Computed values

Calculations on an O atom (bonded to 1 Ga and 3 Zn; 3.99 Å from the defect) at an O vacancy (charge 0; the missing O was bonded to 4 Zn; nearest metals Zn at 1.7 Å, Zn at 1.8 Å, Zn at 2.0 Å, Zn at 2.1 Å and Zn at 2.8 Å) in amorphous 1:1:4 indium-gallium-zinc oxide with HSE06 on r2SCAN geometries (remark: such values missed their lab check; a learned potential made the glass) yield a ¹⁷O QCC (C_Q) of -1.42 MHz.